Calculated properties

With HSEsol, we obtain for a (11-20) film of Rb4BeP2 (about 9 Å thick (on the ordered crystal's own axes), with Cd for the outermost Be) an E_vac − E_VBM of 2.94 eV.
Calculations on a C substitutional on N (site 1 of 3) in Al5BN3As3 in P3m1 (1 out of 12) with SevenNet-l3i5 (machine-learned potential) (remark: doubtful: it relaxed to a cell whose proportions differ from the given one's by over 8%) yield a substitution energy of 1.68 eV.
With r²SCAN, we obtain for Sc4Li2Al3Ga in Amm2 a theoretical density of 2.861 g/cm3, a mean nearest-neighbor separation of 2.735 Å, a lattice parameter along the a axis of 4.228 Å, a cell parameter along the b axis of 9.739 Å, a lattice parameter c of 9.709 Å and a Ga–neighbour distance averaged over the 9 closest atoms of 2.818 Å.
With LDA, we obtain for Nb2Ag5ZnS8 in P1 (near pair) (remark: doubtful: a missing or small moment may come from starting with too little spin, or none) a total magnetization of the cell of 0.000 μ_B and a largest local spin magnetic moment μ_spin of 0.000 μ_B.
With r²SCAN+SOC, we obtain for an In substitutional on Sb in Hf4SbAs2P in P-6m2 (1 out of 4) (remark: doubtful: it includes the strain energy of another functional's geometry) a substitution energy of 1.48 eV.
With r²SCAN+SOC, we obtain for BaIrPtGa2 in P4/nmm a V/N of 20.5 A^3/atom.
Calculations on NiSrGe3 in I4mm with PBEsol yield a density of electronic states g(E) within roughly 0.4 eV on either side of the Fermi level of 0.331 states/eV per atom.
Calculations on Bi substituting for Mg in wolframite-type MgWO4 in P2/c (1 in 4) with AM05 yield a total magnetization of the cell of 0.970 μ_B and a largest local spin magnetic moment μ_spin of 0.278 μ_B.
With PBEsol, we obtain for TaPd3 in P63/mmc a density of electronic states g(E) within roughly 0.2 eV on either side of the Fermi level of 0.479 states/eV per atom.
With r²SCAN+SOC, we obtain for Ir4V2Ti2ScY in C222 a V/N of 18.1 A^3/atom.
With r²SCAN+rVV10, we obtain for a 2D sheet of CrCu2Se4 in P-42m (2-layer slab) a cleaving energy of 0.35 J/m^2.
With TM, we obtain for the neutral C self-interstitial in Cr2W2CN3 in P-6m2 (32 atoms/cell) a density of electronic states g(E) within roughly 0.4 eV on either side of the Fermi level of 0.597 states/eV per atom.
Calculations on an As substitutional on Si (4-fold site) in ZnCu4Sr2Si3 in C222 (1 out of 9) with PET-OMat-S (machine-learned potential) yield a substitution energy of -0.61 eV.
Calculations on a Pb substitutional on Al in AlGa4AsSb4 in R3m (1 out of 4) with r²SCAN yield a substitution energy of 1.42 eV.
With HSEsol+SOC, we obtain for a perovskite IrSrO3(001) slab in Pnma (t_film = 11.0 Å) (remark: doubtful: this k-mesh is coarse for a metal) an E_vac − E_CBM of 5.07 eV.
Calculations on a CrB-type YGe(110) slab (t_film = 15.8 Å) with rev-vdW-DF2 (remark: doubtful: it includes the strain energy of another functional's geometry) yield an E_surf of 1.71 J/m^2.
Calculations on MnTi6P2 in P-62m with PET-OMat-S (machine-learned potential) yield a C44 of 88.87 GPa, a νH of 0.293, an isotropic aggregate VP of 6.923 km/s, a vt (polycrystal) of 3.746 km/s and a Debye temperature from elastic constants of 506.4 K.
With PBEsol, we obtain for PtK2IBr3 in Amm2 an effective mass of electrons of 0.61 m₀.
With BEEF-vdW, we obtain for a BiSc5Se4(010) slab in Immm (t_film = 8.3 Å) (remark: doubtful: it includes the strain energy of another functional's geometry) an E_surf of 0.36 J/m^2.
With WC, we obtain for a Pt4V(101) slab in I4/m (t_film = 9.8 Å) a calculated Eg of 0.00 eV.
With mBEEF, we obtain for ScCaSb in I4/mmm (remark: doubtful: it includes the strain energy of another functional's geometry) a ΔHf of -0.88 eV per atom.
Calculations on a neutral Sb-on-Bi antisite in Sr3Pd6Bi2Sb in P-3m1 (36-atom cell) with HSE12s yield a density of electronic states g(E) within roughly 0.4 eV on either side of the Fermi level of 0.272 states/eV per atom.
With PBEsol, we obtain for Ti2Hf7Ni9 in Cm a V/N of 14.9 A^3/atom.
With rVV10, we obtain for a neutral Te vacancy in Hf3S5Te in P31m (relative to the pure elements, supercell of 54 atoms) (remark: doubtful) a formation energy E_f of 2.43 eV.
With HSEsol, we obtain for 4Hb-TaSe2 in P63/mmc a density of electronic states g(E) within roughly 0.4 eV on either side of the Fermi level of 0.456 states/eV per atom.
Calculations on K2CuNbSe4 in Fddd with HSE06 yield a calculated Eg of 2.58 eV.
With HSE12s, we obtain for Ru6Y4SiGe9 in P1 (middle dopant–dopant configuration) a calculated HOMO-LUMO energy gap ΔEHL of 0.158 eV.
With HISS, we obtain for a MnRb2I6(111) slab in Fm-3m (t_film = 19.2 Å) a magnetic moment per atom of 0.33 Bohr magnetons per atom.
With r²SCAN, we obtain for a Ru substitutional on Ta in L12 Rh3Ta (1 out of 8) a density of electronic states g(E) within roughly 0.4 eV on either side of the Fermi level of 0.720 states/eV per atom.
Calculations on Co4CaSrN4 in I422 with HSE06 yield a V/N of 14.2 A^3/atom.
With PBEsol, we obtain for a (100) film of Y8Ag2Ga (about 8 Å thick (on the ordered crystal's own axes), with Li for the outermost Ag) an electron work function of 3.04 eV.
Calculations on TiNa2TeO6 in R-3 with LDA (remark: doubtful: it includes the strain energy of another functional's geometry) yield a ΔHf of -2.28 eV per atom.